Simulation summary

crystal & symmetry & system & functional & remark & γ_surf [J/m²] & observed \\
\hline
(001)-oriented Al4GeO8 surface & C2/m & 22.9 Å film & rigid-ion Morse (force field) & - & 2.4 & - \\
CoNi2Si6 & P-3m1 & (10-10) surface, 9.8 Å film & PBEsol & - & 1.8 & - \\
LaY4N5 & R-3m & (11-20) surface, 5.3 Å film & PET-OMAD-S (machine-learned potential) & - & 2.3 & - \\
Zn2SSe & P63mc & (10-10) surface, 10.3 Å film & SevenNet-0 (machine-learned potential) & - & 0.4 & - \\
(0001)-oriented hcp Fe surface & - & 21.1 Å film & LDA & doubtful: it includes the strain energy of another functional's geometry & 3.6 & Fe (δ, Im-3m): mean surface energy = 2.22 J/m² (high temperature, near melting point) \\
(110)-oriented B2 KCl surface & - & 10.9 Å film & PBE & - & 0.2 & KCl (Fm-3m): surface energy = 0.11 J/m² (298 K) \\
(110)-oriented NiSi2 surface & Fm-3m & 3.8 Å film & MACE-MPA-0 (machine-learned potential) & - & 1.2 & - \\
(001)-oriented α-NaHg surface & - & 5.3 Å film & r2SCAN & doubtful: it includes the strain energy of another functional's geometry & 0.3 & - \\
(100)-oriented ordered Cd0.2Zn0.8Se surface & I-4m2 & 6.2 Å film & PBE & - & 0.3 & - \\
(010)-oriented YSc2In2N5 surface & Imm2 & 9.2 Å film & LDA & - & 1.1 & - \\
SnC & Fm-3m & (001) surface, 11.9 Å film & PBEsol & - & 0.8 & - \\
(11-20)-oriented ordered ZnSe0.5Te0.5 surface & P3m1 & 8.4 Å film & TPSS & doubtful: it includes the strain energy of another functional's geometry & 0.2 & - \\
(11-20)-oriented Mg2CdZnS4 surface & R-3m & 3.7 Å film & PBEsol & - & 0.4 & - \\
(11-20)-oriented HgSnNP surface & P3m1 & 7.9 Å film & PBEsol & doubtful: it includes the strain energy of another functional's geometry & 0.6 & - \\
GeSiO4 & C2221 & (110) surface, 15.2 Å film & PW91 & doubtful: it includes the strain energy of another functional's geometry & 0.9 & - \\
(100)-oriented ZrTiCoSi2 surface & I-4m2 & 3.8 Å film & r2SCAN & doubtful: it includes the strain energy of another functional's geometry & 1.8 & - \\